Computed values

tricarbonyl(1,3-cyclohexadiene)ruthenium adsorbed on Ru(0001), with a quarter layer of O in hcp hollows (2×2) (coverage 0.99 per nm², intact) was studied in rev-vdW-DF2, where its nearest adsorbate Ru–surface Ru bond distance equals 2.73 Å.